Simulation summary

HISS gives W on Ga's site with added H near the interface of amorphous Al2O3 on β-Ga2O3(-201) (β-Ga2O3, d = 2.3 Å from interface 1) (remark: one site in one model; the passivant doesn't stay bonded at the defect; its depth differs with its charge; not checked against measurements) a H binding energy at fixed charge state q = +3 (free-atom reference, positive = bound) of 3.29 eV, a H binding energy at fixed charge state q = +2 (free-atom reference, positive = bound) of 2.67 eV, a H binding energy at fixed charge state q = +1 (free-atom reference, positive = bound) of 1.55 eV, a binding energy (positive if bound) relative to a free H atom (Fermi level at the VBM of β-Ga2O3) of 6.00 eV and a binding energy (positive if bound) relative to a free H atom (Fermi level at mid-gap of β-Ga2O3) of 3.33 eV.
HISS gives a •N≡Ga3 dangling bond with an added H, near the interface of Si3N4 on polar-face GaN (1.0 Å inside GaN from interface 2, Si3N4/GaN on the (000-1) N face) (remark: one site in one model; a lower structure may be missing; not checked against measurements) a H binding energy at fixed charge state q = 0 (free-atom reference, positive = bound) of 4.83 eV, an Eb vs. free H atom (EF = EV of GaN, positive when bound) of 4.83 eV, a binding energy relative to an isolated H atom with the Fermi level at midgap of GaN (positive = bound) of 4.58 eV and an energy released on binding a free H atom with the Fermi level at the bottom of the GaN conduction band of 2.55 eV.
HSE06 hybrid DFT predicts that C_O+H near the a-SiO2/a-InGaZnO4 interface (model 2) (at a depth of 6.6 Å in amorphous InGaZnO4 from interface 1) (remark: one site in one model; includes a wider rearrangement of the stack; an unsure charge correction; not checked against measurements) has an E_bind of H (isolated-atom reference, positive = stable against loss of the atom), EF at the amorphous InGaZnO4 CBM of 3.06 eV.
HSE06 hybrid DFT gives an O vacancy with added H near the interface of Al2O3 on Al0.25Ga0.75N(0001) (0.8 Å into the amorphous Al2O3 from interface 1, the Ga face, (0001), of Al0.25Ga0.75N against Al2O3) (remark: one site in one model; a nearby site is lower; a lower state of another sort isn't counted; a lower structure may be missing; the passivant doesn't stay bonded at the defect; not checked against measurements) a H binding energy at fixed charge state q = +2 (free-atom reference, positive = bound) of 1.67 eV and an Eb vs. free H atom (EF = EV of Al0.25Ga0.75N, positive when bound) of 3.88 eV.
HISS gives As on Ga's site with added H near the interface of Al2O3 on As-terminated In0.5Ga0.5As(001) (distance from interface 1 5.5 Å, within In0.5Ga0.5As, upper (001) face ending in As and adjoining Al2O3) (remark: one site in one model; not checked against measurements) a H binding energy at fixed charge state q = 0 (free-atom reference, positive = bound) of 1.67 eV and an energy released on binding a free H atom with the Fermi level at the bottom of the In0.5Ga0.5As conduction band of 1.71 eV.
HSE06 hybrid DFT gives Ge on Si's site with added H near the interface of nitrided SiO2 on the polar faces of 4H-SiC (3.2 Å into the 4H-SiC from interface 1 (4H-SiC Si face (0001), SiO2 nitrided)) (remark: one site in one model; not checked against measurements) a H binding energy at fixed charge state q = 0 (free-atom reference, positive = bound) of -0.11 eV, an Eb(H) (free-atom reference, EF = EV of 4H-SiC, positive if bound) of 2.11 eV, a hydrogen binding energy referenced to the isolated atom (Fermi energy at the center of the 4H-SiC bandgap, positive if favorable) of 0.54 eV and a H binding energy relative to the gas-phase atom (positive when bound, electron chemical potential at the 4H-SiC CBM) of 1.18 eV.
HSE06 hybrid DFT gives a Si dangling bond with three O back-bonds plus an added H atom near the interface between SiO2 and Si(110), model 2 (at a depth of 3.5 Å in amorphous SiO2 from interface 1) (remark: one site in one model; a lower structure may be missing; this method missed its lab check) a H binding energy at fixed charge state q = 0 (free-atom reference, positive = bound) of 4.11 eV, a dissociation energy to release a free H atom with the Fermi level at the VBM of Si (positive if bound) of 3.40 eV, a binding energy relative to an isolated H atom with the Fermi level at Si midgap (positive = bound) of 3.97 eV and a BE relative to gas-phase atomic H (EC − EF = 0 in Si, positive = favorable binding) of 4.11 eV.
r2SCAN meta-GGA gives a •Al≡N3 dangling bond with an added H, near the interface of Si3N4 on polar-face Al0.25Ga0.75N (0.7 Å into Al0.25Ga0.75N from its metal-face (0001) plane, which forms interface 1 with Si3N4) (remark: one site in one model; a lower structure may be missing; a form with H as a separate proton is probably lower; not checked against measurements) a H binding energy at fixed charge state q = 0 (free-atom reference, positive = bound) of 3.65 eV and an Eb vs. free H atom (EF = EV of Al0.25Ga0.75N, positive when bound) of 1.13 eV.
HSE06 hybrid DFT predicts that C occupying a lattice site of Si with additional H near the interface between a film of HfO2 and its Si(001) substrate (3.2 Å deep in Si, interface 1, top HfO2/Si(001) interface) (remark: one site in one model; not checked against measurements) has a H binding energy at fixed charge state q = 0 (free-atom reference, positive = bound) of 1.86 eV and a BE relative to gas-phase atomic H (EC − EF = 0 in Si, positive = favorable binding) of 2.33 eV.
HISS predicts that O-site N with added H close to the a-HfO2/a-In2O3 interface (at a depth of 0.6 Å in amorphous In2O3 from interface 1) (remark: one site in one model; not checked against measurements) has a H binding energy at fixed charge state q = 0 (free-atom reference, positive = bound) of 4.62 eV and an E_bind of H (isolated-atom reference, positive = stable against loss of the atom), EF at the amorphous In2O3 CBM of 4.44 eV.